Calculated properties

r2SCAN meta-GGA gives As1 Cr2 Na2 Se6 (C2/m) a ⟨V_Bader⟩(Na) of 9.9 Å^3, a ⟨V_Bader⟩(Cr) of 10.6 Å^3, a ⟨V_Bader⟩(As) of 15.8 Å^3 and a ⟨V_Bader⟩(Se) of 32.1 Å^3.
r²SCAN+U gives Na14Mn2O9 (P-3) a ⟨V_Bader⟩(Na) of 9.2 Å^3, a ⟨V_Bader⟩(Mn) of 14.0 Å^3 and a ⟨V_Bader⟩(O) of 21.8 Å^3.
r²SCAN+rVV10 gives barium gallium aluminum selenide (BaGaAlSe4) (P4/nbm) a ⟨V_Bader⟩(Ba) of 27.9 Å^3, a ⟨V_Bader⟩(Ga) of 13.9 Å^3, a ⟨V_Bader⟩(Al) of 6.0 Å^3 and a ⟨V_Bader⟩(Se) of 37.1 Å^3.
r2SCAN meta-GGA gives strontium germanide (Sr3Ge5) (P-62m) a ⟨V_Bader⟩(Sr) of 20.6 Å^3 and a ⟨V_Bader⟩(Ge) of 30.6 Å^3.
r2SCAN meta-GGA predicts that cryolite-type Na3GaF6 has a ⟨V_Bader⟩(Na) of 8.1 Å^3, a ⟨V_Bader⟩(Ga) of 6.4 Å^3 and a ⟨V_Bader⟩(F) of 15.0 Å^3.
r2SCAN meta-GGA gives intermetallic Y2MnGa6 (Fm-3m) a ⟨V_Bader⟩(Y) of 16.0 Å^3, a ⟨V_Bader⟩(Mn) of 13.7 Å^3 and a ⟨V_Bader⟩(Ga) of 20.0 Å^3.
r²SCAN+rVV10 predicts that C12H19NO3 (P1) has a ⟨V_Bader⟩(C) of 9.7 Å^3, a ⟨V_Bader⟩(H) of 5.9 Å^3, a ⟨V_Bader⟩(O) of 16.6 Å^3 and a ⟨V_Bader⟩(N) of 10.3 Å^3.
r2SCAN meta-GGA predicts that intermetallic Ti2Ni3PdAl2 (P-4m2) has a ⟨V_Bader⟩(Ti) of 9.5 Å^3, a ⟨V_Bader⟩(Ni) of 16.6 Å^3, a ⟨V_Bader⟩(Pd) of 21.1 Å^3 and a ⟨V_Bader⟩(Al) of 7.6 Å^3.